Relaxed structures from a DFT study of N on O's site near the interface of SiO2 on the polar faces of 4H-SiC

They can include metastable forms and reference structures, such as a clean host or a free molecule. Learned potentials proposed many of the starting structures, and made any amorphous part.

A periodic cell (C91H8NO62Si120, charge +1), relaxed in r2SCAN:
282
Lattice="11.0972 0 0 -0.4268 11.089 0 -0.8096 0.6209 25.9901" pbc="T T T"
C 4.049 4.637 0.493
C 4.926 1.639 0.647
C 3.163 7.632 0.617
C 7.955 1.043 0.734
C 0.963 5.306 0.72
C 6.151 6.866 0.686
C 8.272 9.03 0.695
C 10.844 0.12 0.754
C 1.881 2.389 0.757
C 10.007 3.055 0.779
C 7.03 3.896 0.768
C 9.178 6.073 0.816
C 0.181 8.296 0.797
C 5.298 9.822 0.782
C 2.312 10.568 0.754
Si 3.622 2.904 1.227
Si 2.748 5.859 1.156
Si 6.592 2.181 1.338
Si 5.731 5.134 1.275
Si 7.848 7.326 1.342
Si 4.873 8.089 1.319
Si 1.894 8.826 1.334
Si 7.031 10.325 1.261
Si 1.454 0.668 1.37
Si 0.6 3.585 1.375
Si 8.735 4.323 1.383
Si -0.228 6.593 1.428
Si 9.98 9.506 1.365
Si 4.029 11.049 1.355
Si 9.63 1.371 1.487
C 2.757 5.853 3.12
C 6.602 2.162 3.232
C 3.627 2.909 3.161
C 5.735 5.121 3.186
C 7.882 7.329 3.23
C 4.885 8.081 3.211
C 1.913 8.815 3.229
C 7.042 10.32 3.188
C 4.042 11.046 3.24
C 1.475 0.678 3.257
C 9.611 1.398 3.327
C 0.626 3.619 3.259
C 8.743 4.366 3.26
C -0.213 6.583 3.286
C 10.008 9.531 3.253
Si 6.181 0.44 3.85
Si 3.193 1.19 3.847
Si 5.319 3.399 3.832
Si 2.349 4.138 3.812
Si 7.446 5.605 3.845
Si 4.457 6.35 3.813
Si 1.507 7.083 3.844
Si 6.6 8.58 3.827
Si 0.22 1.907 3.913
Si 8.309 2.643 3.881
Si 10.455 4.856 3.885
Si 9.591 7.815 3.88
Si 3.616 9.316 3.855
Si 0.628 10.037 3.872
Si 8.737 10.761 3.889
C 5.333 3.398 5.742
C 2.362 4.143 5.733
C 7.461 5.61 5.745
C 4.473 6.357 5.727
C 1.514 7.089 5.749
C 6.609 8.579 5.735
C 6.192 0.433 5.753
C 3.204 1.189 5.761
C 0.222 1.912 5.795
C 8.32 2.647 5.768
C 10.464 4.866 5.77
C 9.604 7.822 5.771
C 3.628 9.318 5.761
C 0.643 10.044 5.775
C 8.747 10.769 5.778
Si 1.502 0.684 6.396
Si 9.603 1.41 6.381
Si 6.611 2.158 6.364
Si 3.633 2.913 6.375
Si 0.661 3.645 6.378
Si 8.75 4.379 6.367
Si 5.751 5.129 6.358
Si 2.784 5.861 6.381
Si -0.194 6.595 6.37
Si 7.886 7.341 6.359
Si 4.906 8.079 6.362
Si 1.929 8.813 6.384
Si 10.034 9.546 6.397
Si 7.04 10.291 6.383
Si 4.059 11.042 6.374
C 7.892 7.352 8.243
C 1.511 0.692 8.301
C 9.613 1.41 8.261
C 6.62 2.155 8.257
C 3.641 2.913 8.287
C 0.676 3.648 8.264
C 8.764 4.381 8.25
C 5.756 5.136 8.251
C 2.79 5.864 8.29
C -0.179 6.605 8.254
C 4.916 8.08 8.271
C 1.94 8.817 8.29
C 10.049 9.556 8.29
C 7.053 10.299 8.286
C 4.069 11.043 8.298
Si 7.03 3.891 8.837
Si 9.197 6.138 8.831
Si 7.912 0.941 8.906
Si 4.922 1.698 8.897
Si 1.941 2.425 8.932
Si 10.071 3.129 8.851
Si 4.066 4.635 8.928
Si 1.083 5.368 8.917
Si 6.198 6.852 8.9
Si 3.22 7.585 8.929
Si 0.234 8.322 8.915
Si 8.34 9.062 8.903
Si 5.357 9.79 8.888
Si 2.352 10.541 8.897
Si -0.629 11.287 8.919
C 10.087 3.118 10.715
C 7.027 3.888 10.691
C 9.205 6.151 10.682
C 7.921 0.947 10.818
C 1.95 2.434 10.846
C 4.076 4.63 10.845
C 1.087 5.365 10.831
C 6.2 6.862 10.809
C 3.232 7.591 10.845
C 0.251 8.326 10.816
C 8.351 9.066 10.801
C 5.369 9.796 10.836
C 2.372 10.552 10.839
C -0.612 11.3 10.821
C 4.934 1.706 10.869
Si 8.778 4.388 11.111
Si 4.096 11.049 11.16
Si 6.675 2.21 11.441
Si 5.809 5.121 11.416
Si -0.215 6.588 11.415
Si 7.926 7.323 11.403
Si 10.069 9.568 11.421
Si 7.096 10.303 11.429
Si 1.518 0.72 11.459
Si 9.63 1.45 11.456
Si 3.627 2.932 11.537
Si 0.635 3.645 11.467
Si 2.796 5.861 11.475
Si 4.926 8.073 11.51
Si 1.953 8.813 11.473
C 8.785 4.376 12.836
C 1.543 0.709 13.32
C 5.855 5.105 13.302
C -0.241 6.563 13.316
C 7.946 7.296 13.298
C 10.081 9.582 13.295
C 7.095 10.279 13.306
C 9.613 1.466 13.423
C 6.679 2.229 13.366
C 0.592 3.638 13.413
C 2.812 5.876 13.378
C 1.948 8.838 13.353
C 3.628 2.943 13.496
C 4.947 8.08 13.458
Si 7.679 5.465 13.823
Si 6.343 0.483 13.891
Si 8.416 2.918 13.888
Si 10.241 4.823 13.869
Si 1.461 7.095 13.932
Si 9.641 7.84 13.876
Si 0.68 10.08 13.939
Si 0.233 1.895 14.018
Si 5.387 3.438 14
Si 4.576 6.308 13.962
Si 6.698 8.534 13.98
Si 8.794 10.786 13.951
Si 2.263 4.214 14.06
Si 3.158 1.241 14.168
Si 3.59 9.173 14.245
C 4.087 11.017 14.232
C 8.766 4.429 15.165
H 1.285 7.142 15.375
N 5.121 11.403 15.355
O 9.572 7.966 15.506
O 5.531 3.632 15.629
O 4.739 6.144 15.591
O 7.01 8.563 15.604
O 0.744 10.27 15.579
O 8.744 10.515 15.579
O 0.265 1.643 15.681
O 1.93 4.467 15.657
O 2.769 1.341 15.759
O 3.298 8.724 15.789
Si 8.498 9.003 16.165
Si 1.421 0.625 16.323
H 8.748 4.458 16.25
Si 5.119 4.895 16.566
Si 5.887 0.555 17.027
H 10.129 1.642 16.988
Si 2.299 5.027 17.141
O 7.179 1.545 17.182
O 2.262 6.638 17.218
Si 2.96 8.099 17.257
O 3.798 4.495 17.406
O 6.164 5.296 17.716
O 8.712 8.905 17.734
O 5.817 10.206 17.709
O 4.647 1.258 17.795
O 9.747 1.404 17.844
O 1.105 11.494 17.908
O 4.384 7.952 17.991
O 1.982 9.065 18.101
Si 8.322 2 18.271
O 1.394 4.402 18.32
O 8.448 3.633 18.404
O 8.811 6.356 18.619
Si 5.462 8.942 18.666
Si 8.325 7.878 18.93
Si 1.388 10.284 18.987
O 6.719 8.009 19.05
Si 4.466 2.098 19.172
O 2.927 2.517 19.342
O 5.454 3.345 19.301
Si 5.786 4.927 19.292
Si 8.567 4.933 19.387
O 7.954 1.333 19.703
Si 1.787 3.586 19.68
O -0.031 9.965 19.663
H 4.709 5.743 19.839
O 4.829 9.525 20.017
O 0.462 2.833 20.221
O 7.145 5.113 20.15
O 2.439 10.596 20.202
O 9.031 8.415 20.27
O 4.899 1.103 20.357
O 9.733 4.711 20.473
Si 3.99 10.699 20.716
Si 9.99 9.602 20.808
O 2.312 4.584 20.871
Si 8.522 1.072 21.196
Si -0.623 3.491 21.242
O 9.081 10.872 21.228
O 9.39 2.374 21.651
O 0.996 6.664 21.756
O -0.3 9.01 22.084
O 7.241 0.859 22.175
Si 1.538 5.187 22.169
O 4.429 10.59 22.272
O 0.261 4.18 22.446
Si 0.162 7.627 22.757
Si 5.548 11.465 23.073
O 9.935 6.788 23.206
O 2.44 5.41 23.505
O 5.175 1.532 23.835
O 1.136 7.916 24.029
O 8.794 4.468 24.105
O 4.139 3.702 24.23
O 9.752 2.046 24.301
O 5.019 6.007 24.279
O 3.925 8.213 24.262
O 6.67 8.237 24.27
O 2.362 10.131 24.329
O 8.686 10.39 24.324
O 6.128 10.635 24.321
O -0.019 11.245 24.328
O 2.589 1.611 24.377
Si 9.567 5.875 24.475
Si 3.636 5.164 24.582
Si 4.057 2.207 24.751
Si 5.3 7.519 24.802
Si 2.425 8.575 24.753
Si 7.303 9.666 24.828
Si 1.479 11.335 24.899
Si 9.614 11.638 24.873
Si 8.782 3.125 25.039
O 7.435 2.138 25.325
O -0.111 5.662 25.283
O 8.542 6.777 25.36
H 0.991 3.022 25.652
H 6.251 4.503 25.662
H -0.645 8.87 25.692
H 4.456 10.456 25.68

A periodic cell (C91H8NO62Si120, charge +2, net moment 1 μB), relaxed in r2SCAN:
282
Lattice="11.0972 0 0 -0.4268 11.089 0 -0.8096 0.6209 25.9901" pbc="T T T"
C 4.044 4.636 0.49
C 4.924 1.639 0.643
C 3.165 7.633 0.611
C 10.846 0.119 0.747
C 7.957 1.044 0.722
C 0.953 5.295 0.7
C 6.157 6.863 0.681
C 8.276 9.03 0.689
C 2.313 10.571 0.749
C 1.88 2.39 0.752
C 10.005 3.05 0.77
C 7.025 3.892 0.761
C 9.188 6.06 0.791
C 0.187 8.297 0.79
C 5.299 9.822 0.775
Si 3.619 2.907 1.229
Si 2.751 5.87 1.161
Si 6.585 2.18 1.338
Si 5.727 5.136 1.277
Si 7.844 7.341 1.347
Si 4.873 8.094 1.319
Si 1.9 8.834 1.335
Si 7.027 10.328 1.26
Si 1.453 0.669 1.37
Si 0.591 3.578 1.379
Si 8.729 4.314 1.381
Si -0.225 6.613 1.438
Si 9.979 9.513 1.366
Si 4.028 11.052 1.355
Si 9.629 1.368 1.488
C 2.754 5.853 3.116
C 6.604 2.159 3.227
C 3.627 2.908 3.159
C 5.734 5.12 3.183
C 7.887 7.326 3.225
C 4.887 8.08 3.207
C 1.915 8.816 3.226
C 7.045 10.319 3.183
C 4.043 11.045 3.237
C 1.476 0.679 3.254
C 9.612 1.397 3.324
C 0.625 3.619 3.256
C 8.743 4.366 3.253
C -0.212 6.582 3.281
C 10.012 9.531 3.25
Si 5.318 3.398 3.835
Si 2.349 4.138 3.815
Si 7.444 5.603 3.849
Si 4.458 6.352 3.817
Si 6.599 8.583 3.83
Si 6.18 0.44 3.854
Si 3.194 1.19 3.851
Si 0.22 1.906 3.917
Si 8.309 2.642 3.884
Si 10.453 4.854 3.888
Si 1.511 7.088 3.85
Si 9.59 7.821 3.888
Si 3.617 9.319 3.86
Si 0.631 10.04 3.876
Si 8.737 10.762 3.893
C 5.334 3.397 5.739
C 2.362 4.143 5.731
C 7.462 5.61 5.742
C 4.473 6.357 5.724
C 1.515 7.089 5.748
C 6.61 8.578 5.731
C 6.193 0.432 5.752
C 3.205 1.188 5.759
C 0.224 1.912 5.793
C 8.321 2.647 5.766
C 10.465 4.866 5.767
C 9.606 7.822 5.77
C 3.629 9.318 5.76
C 0.645 10.045 5.774
C 8.748 10.768 5.776
Si 1.505 0.684 6.402
Si 9.605 1.41 6.386
Si 6.612 2.156 6.369
Si 3.634 2.912 6.38
Si 0.663 3.645 6.382
Si 8.751 4.378 6.372
Si 5.752 5.127 6.362
Si 2.785 5.859 6.386
Si -0.193 6.594 6.376
Si 7.887 7.34 6.365
Si 4.907 8.078 6.367
Si 1.931 8.813 6.39
Si 10.037 9.546 6.402
Si 7.042 10.291 6.388
Si 4.061 11.042 6.38
C 8.765 4.381 8.249
C 5.756 5.135 8.249
C 7.893 7.352 8.243
C 1.513 0.692 8.301
C 9.613 1.41 8.26
C 6.62 2.154 8.256
C 3.642 2.913 8.286
C 0.677 3.648 8.263
C 2.791 5.864 8.289
C -0.178 6.605 8.254
C 4.917 8.079 8.27
C 1.942 8.818 8.29
C 10.05 9.556 8.29
C 7.054 10.298 8.286
C 4.07 11.043 8.297
Si 7.031 3.89 8.84
Si 9.198 6.137 8.834
Si 7.914 0.94 8.911
Si 4.923 1.697 8.903
Si 1.942 2.425 8.936
Si 10.072 3.129 8.855
Si 4.067 4.634 8.932
Si 1.085 5.367 8.922
Si 6.199 6.852 8.905
Si 3.222 7.585 8.933
Si 0.235 8.321 8.92
Si 8.341 9.061 8.908
Si 5.358 9.79 8.893
Si 2.355 10.541 8.903
Si -0.627 11.286 8.924
C 10.088 3.118 10.716
C 7.028 3.888 10.691
C 9.206 6.15 10.682
C 7.922 0.947 10.819
C 1.951 2.435 10.846
C 4.077 4.63 10.845
C 1.088 5.365 10.831
C 6.201 6.862 10.809
C 3.233 7.591 10.845
C 0.253 8.326 10.817
C 8.353 9.066 10.801
C 5.37 9.796 10.837
C 2.375 10.553 10.84
C -0.611 11.299 10.821
C 4.935 1.706 10.869
Si 8.778 4.388 11.114
Si 4.098 11.05 11.176
Si 6.676 2.211 11.444
Si 5.809 5.122 11.42
Si -0.214 6.588 11.419
Si 7.926 7.323 11.408
Si 10.07 9.568 11.425
Si 7.097 10.302 11.432
Si 1.519 0.72 11.462
Si 9.631 1.45 11.46
Si 3.628 2.933 11.54
Si 0.635 3.645 11.471
Si 2.796 5.862 11.479
Si 4.927 8.073 11.514
Si 1.954 8.813 11.477
C 8.786 4.375 12.838
C 1.544 0.708 13.321
C 5.857 5.105 13.303
C -0.24 6.563 13.317
C 7.947 7.296 13.299
C 10.082 9.582 13.296
C 7.097 10.279 13.308
C 9.614 1.466 13.423
C 6.681 2.23 13.367
C 0.593 3.638 13.413
C 2.812 5.876 13.379
C 1.949 8.838 13.354
C 3.629 2.943 13.495
C 4.949 8.08 13.459
Si 7.681 5.465 13.827
Si 6.347 0.483 13.889
Si 8.418 2.918 13.892
Si 10.242 4.823 13.873
Si 1.461 7.094 13.936
Si 9.642 7.84 13.88
Si 0.68 10.08 13.942
Si 0.233 1.895 14.021
Si 5.387 3.439 14.003
Si 4.576 6.308 13.966
Si 6.7 8.533 13.984
Si 8.796 10.786 13.955
Si 2.263 4.214 14.064
Si 3.156 1.243 14.17
Si 3.588 9.169 14.25
C 4.088 11.016 14.238
C 8.768 4.429 15.167
H 1.284 7.142 15.378
N 5.117 11.402 15.351
O 9.573 7.967 15.508
O 5.531 3.631 15.631
O 4.739 6.143 15.593
O 7.011 8.565 15.606
O 0.745 10.271 15.58
O 8.745 10.517 15.581
O 0.265 1.644 15.681
O 1.928 4.465 15.658
O 2.769 1.342 15.76
O 3.296 8.721 15.792
Si 8.5 9.005 16.169
Si 1.42 0.626 16.326
H 8.749 4.457 16.253
Si 5.118 4.894 16.57
Si 5.885 0.554 17.03
H 10.131 1.645 16.992
Si 2.296 5.025 17.144
O 7.178 1.543 17.179
O 2.258 6.636 17.219
Si 2.956 8.095 17.261
O 3.795 4.492 17.407
O 6.162 5.296 17.719
O 8.712 8.908 17.737
O 5.811 10.202 17.704
O 4.646 1.259 17.794
O 9.746 1.404 17.845
O 1.106 11.497 17.909
O 4.38 7.948 17.993
O 1.978 9.064 18.101
Si 8.32 2.002 18.268
O 1.391 4.399 18.322
O 8.447 3.634 18.401
O 8.811 6.358 18.618
Si 5.46 8.938 18.664
Si 8.323 7.879 18.93
O 6.717 8.008 19.049
Si 1.385 10.284 18.985
Si 4.466 2.098 19.172
O 2.926 2.514 19.346
O 5.453 3.345 19.305
Si 5.785 4.927 19.295
Si 8.565 4.934 19.383
O 7.949 1.337 19.701
Si 1.785 3.58 19.679
O -0.035 9.968 19.66
H 4.708 5.743 19.845
O 4.831 9.524 20.017
O 0.462 2.83 20.227
O 7.146 5.113 20.152
O 2.434 10.593 20.202
O 9.027 8.416 20.273
O 4.899 1.101 20.356
O 9.732 4.713 20.47
Si 3.986 10.696 20.709
Si 9.984 9.607 20.8
O 2.31 4.579 20.874
Si 8.519 1.076 21.191
Si -0.629 3.491 21.238
O 9.078 10.876 21.231
O 9.384 2.378 21.656
O 0.999 6.668 21.754
O -0.302 9.019 22.082
O 7.242 0.861 22.178
Si 1.532 5.186 22.162
O 4.422 10.589 22.27
O 0.25 4.188 22.449
Si 0.165 7.637 22.742
Si 5.544 11.461 23.062
O 9.933 6.795 23.194
O 2.428 5.408 23.509
O 5.178 1.523 23.844
O 1.133 7.921 24.025
O 8.785 4.468 24.103
O 4.144 3.702 24.229
O 9.749 2.042 24.298
O 5.018 6.005 24.278
O 3.929 8.216 24.26
O 6.685 8.222 24.276
O 2.37 10.135 24.328
O 8.689 10.384 24.321
O 6.123 10.622 24.312
O -0.017 11.241 24.323
O 2.584 1.618 24.375
Si 9.562 5.872 24.445
Si 3.633 5.163 24.57
Si 4.056 2.206 24.743
Si 2.427 8.577 24.739
Si 5.302 7.517 24.792
Si 7.303 9.665 24.816
Si 1.481 11.337 24.89
Si 9.616 11.634 24.862
Si 8.778 3.119 25.029
O 7.431 2.133 25.323
O -0.124 5.7 25.287
O 8.556 6.778 25.364
H 0.989 3.025 25.647
H 6.245 4.497 25.656
H -0.64 8.869 25.685
H 4.458 10.456 25.673

A periodic cell (C91H8NO62Si120, charge +3), relaxed in r2SCAN:
282
Lattice="11.0972 0 0 -0.4268 11.089 0 -0.8096 0.6209 25.9901" pbc="T T T"
C 4.043 4.637 0.486
C 4.923 1.64 0.64
C 3.165 7.635 0.606
C 10.846 0.12 0.743
C 7.959 1.045 0.713
C 1.879 2.392 0.749
C 0.95 5.294 0.691
C 6.157 6.864 0.677
C 8.277 9.032 0.685
C 2.312 10.573 0.744
C 10.003 3.05 0.765
C 7.023 3.892 0.757
C 9.19 6.061 0.782
C 0.188 8.299 0.786
C 5.298 9.824 0.771
Si 3.618 2.91 1.225
Si 2.751 5.875 1.156
Si 6.579 2.183 1.335
Si 5.724 5.139 1.273
Si 7.84 7.346 1.344
Si 4.871 8.096 1.315
Si 1.9 8.838 1.331
Si 7.024 10.331 1.255
Si 1.451 0.671 1.366
Si 0.588 3.579 1.376
Si 8.727 4.316 1.378
Si -0.227 6.619 1.436
Si 9.977 9.516 1.363
Si 4.025 11.055 1.351
Si 9.628 1.371 1.485
C 2.754 5.854 3.113
C 6.605 2.159 3.224
C 3.626 2.908 3.156
C 8.743 4.367 3.25
C 5.734 5.12 3.18
C 7.888 7.326 3.222
C 4.887 8.08 3.203
C 1.915 8.817 3.223
C 10.012 9.531 3.248
C 7.046 10.32 3.179
C 4.043 11.045 3.234
C 1.476 0.68 3.251
C 9.612 1.398 3.321
C 0.624 3.62 3.253
C -0.211 6.582 3.277
Si 3.192 1.192 3.849
Si 5.316 3.4 3.833
Si 2.348 4.139 3.813
Si 7.443 5.604 3.848
Si 4.456 6.353 3.815
Si 1.511 7.091 3.849
Si 6.597 8.585 3.828
Si 6.178 0.44 3.853
Si 0.22 1.907 3.915
Si 8.308 2.644 3.882
Si 10.452 4.856 3.886
Si 9.589 7.824 3.887
Si 3.616 9.32 3.859
Si 0.63 10.042 3.875
Si 8.736 10.764 3.892
C 5.334 3.396 5.737
C 2.363 4.143 5.729
C 7.462 5.61 5.74
C 4.473 6.357 5.722
C 1.515 7.09 5.746
C 6.611 8.578 5.729
C 6.194 0.431 5.75
C 3.206 1.188 5.757
C 0.224 1.913 5.792
C 8.321 2.647 5.764
C 10.465 4.866 5.766
C 9.606 7.822 5.768
C 3.63 9.318 5.758
C 0.645 10.045 5.772
C 8.749 10.768 5.775
Si 1.505 0.684 6.401
Si 9.606 1.41 6.386
Si 6.613 2.156 6.368
Si 3.634 2.911 6.378
Si 0.663 3.644 6.382
Si 8.752 4.377 6.371
Si 5.752 5.126 6.361
Si 2.786 5.858 6.385
Si -0.192 6.594 6.376
Si 7.888 7.339 6.364
Si 4.908 8.077 6.366
Si 1.931 8.813 6.39
Si 10.039 9.546 6.402
Si 7.044 10.29 6.388
Si 4.062 11.041 6.38
C 8.765 4.381 8.248
C 5.756 5.136 8.248
C 7.893 7.352 8.242
C 1.513 0.693 8.299
C 9.613 1.41 8.261
C 6.621 2.154 8.255
C 3.642 2.913 8.284
C 0.677 3.649 8.263
C 2.791 5.864 8.288
C -0.177 6.606 8.253
C 4.918 8.079 8.269
C 1.942 8.817 8.289
C 10.051 9.556 8.289
C 7.054 10.298 8.285
C 4.071 11.043 8.297
Si 7.031 3.89 8.84
Si 9.2 6.137 8.835
Si 7.915 0.94 8.912
Si 4.924 1.698 8.9
Si 1.943 2.424 8.936
Si 10.072 3.128 8.857
Si 4.068 4.633 8.932
Si 1.086 5.367 8.923
Si 6.2 6.851 8.905
Si 3.223 7.584 8.933
Si 0.237 8.321 8.921
Si 8.343 9.061 8.908
Si 5.36 9.789 8.892
Si 2.354 10.54 8.901
Si -0.626 11.286 8.925
C 10.088 3.117 10.718
C 7.028 3.888 10.691
C 9.206 6.151 10.682
C 7.922 0.947 10.82
C 1.951 2.434 10.846
C 4.078 4.63 10.845
C 1.089 5.365 10.831
C 6.202 6.863 10.809
C 3.234 7.591 10.845
C 0.254 8.326 10.818
C 8.354 9.066 10.801
C 5.372 9.796 10.836
C 2.374 10.552 10.838
C -0.611 11.3 10.822
C 4.936 1.707 10.868
Si 8.776 4.391 11.115
Si 4.097 11.05 11.158
Si 6.676 2.212 11.445
Si 5.809 5.124 11.421
Si -0.214 6.588 11.421
Si 7.927 7.324 11.409
Si 10.07 9.568 11.427
Si 7.098 10.302 11.433
Si 1.519 0.72 11.462
Si 9.631 1.45 11.464
Si 3.628 2.933 11.54
Si 0.636 3.646 11.473
Si 2.796 5.862 11.481
Si 4.927 8.075 11.515
Si 1.955 8.814 11.478
C 8.79 4.371 12.839
C 1.549 0.705 13.321
C 5.861 5.106 13.303
C -0.238 6.562 13.318
C 7.95 7.294 13.3
C 10.084 9.58 13.297
C 7.099 10.278 13.31
C 9.617 1.463 13.425
C 6.683 2.231 13.371
C 0.596 3.635 13.412
C 2.815 5.875 13.38
C 1.953 8.839 13.356
C 3.633 2.941 13.495
C 4.951 8.083 13.461
Si 7.683 5.465 13.832
Si 6.352 0.483 13.883
Si 8.421 2.917 13.899
Si 10.243 4.823 13.878
Si 1.46 7.092 13.942
Si 9.643 7.839 13.885
Si 0.678 10.078 13.948
Si 0.234 1.895 14.028
Si 5.388 3.443 14.009
Si 4.576 6.308 13.973
Si 6.703 8.532 13.989
Si 8.799 10.784 13.96
Si 2.26 4.215 14.071
Si 3.151 1.247 14.176
Si 3.582 9.161 14.264
C 4.11 11.018 14.269
C 8.768 4.431 15.17
H 1.284 7.14 15.385
N 5.113 11.399 15.355
O 9.574 7.966 15.511
O 5.531 3.631 15.634
O 4.741 6.14 15.596
O 7.013 8.565 15.608
O 0.747 10.271 15.583
O 8.747 10.515 15.584
O 0.27 1.645 15.684
O 1.923 4.465 15.66
O 2.771 1.339 15.764
O 3.294 8.711 15.8
Si 8.502 9.004 16.177
Si 1.42 0.624 16.335
H 8.749 4.459 16.256
Si 5.116 4.893 16.579
H 10.144 1.669 17.006
Si 5.893 0.552 17.052
O 7.185 1.536 17.178
Si 2.29 5.02 17.151
O 2.25 6.63 17.222
Si 2.95 8.088 17.274
O 3.791 4.487 17.406
O 6.16 5.295 17.725
O 8.712 8.909 17.743
O 5.806 10.189 17.695
O 4.65 1.261 17.797
O 9.751 1.405 17.848
O 1.108 11.496 17.915
O 4.377 7.938 17.999
O 1.974 9.062 18.105
Si 8.325 2.003 18.272
O 1.385 4.388 18.324
O 8.447 3.636 18.396
O 8.813 6.358 18.618
Si 5.458 8.928 18.668
Si 8.325 7.877 18.937
O 6.717 8.003 19.05
Si 1.382 10.282 18.993
Si 4.465 2.1 19.18
O 2.924 2.509 19.348
O 5.452 3.346 19.31
Si 5.788 4.927 19.305
Si 8.569 4.935 19.383
O 7.948 1.335 19.701
Si 1.782 3.573 19.684
O -0.042 9.969 19.659
H 4.71 5.744 19.854
O 4.83 9.524 20.015
O 0.461 2.821 20.235
O 7.152 5.111 20.155
O 2.432 10.589 20.208
O 9.024 8.416 20.28
O 4.899 1.097 20.358
O 9.739 4.712 20.467
Si 3.983 10.693 20.711
Si 9.981 9.61 20.803
O 2.307 4.576 20.874
Si 8.517 1.078 21.192
Si -0.63 3.49 21.239
O 9.077 10.879 21.235
O 9.377 2.382 21.658
O 1 6.669 21.751
O -0.301 9.025 22.083
O 7.24 0.86 22.179
Si 1.529 5.186 22.159
O 4.42 10.584 22.272
O 0.246 4.191 22.452
Si 0.165 7.64 22.736
Si 5.542 11.459 23.059
O 9.932 6.799 23.189
O 2.425 5.409 23.509
O 5.178 1.52 23.846
O 1.131 7.922 24.024
O 8.78 4.471 24.101
O 4.148 3.704 24.228
O 9.745 2.041 24.295
O 5.02 6.005 24.277
O 3.931 8.217 24.256
O 6.689 8.219 24.275
O 2.373 10.138 24.326
O 8.69 10.381 24.319
O 6.122 10.621 24.312
O -0.018 11.24 24.32
O 2.581 1.623 24.373
Si 9.56 5.874 24.433
Si 3.633 5.165 24.561
Si 4.055 2.207 24.735
Si 2.427 8.578 24.73
Si 5.303 7.517 24.784
Si 7.303 9.664 24.809
Si 1.481 11.339 24.881
Si 9.615 11.632 24.854
Si 8.776 3.12 25.021
O 7.427 2.133 25.321
O -0.128 5.707 25.284
O 8.559 6.781 25.363
H 0.988 3.028 25.643
H 6.243 4.497 25.651
H -0.639 8.87 25.68
H 4.458 10.457 25.668
